Calculated properties

Formula, Space group, Method, Result
Mg2Na2KF7, I4/mmm, r²SCAN+rVV10, G-modulus 41 GPa; Young's modulus 103 GPa
Bi2O8Se2, C2/c, "r²SCAN+rVV10, Reuss's bound at 300 K", r2SCAN-calculated K_Reuss at 300 K 41.8 GPa
Mg5Ag4Ca5F24, P21/c, HSE06, theoretical E_g 4.39 eV
PaScS4, C2/m, rev-vdW-DF2, magnetic moment per atom 0.00 μB per atom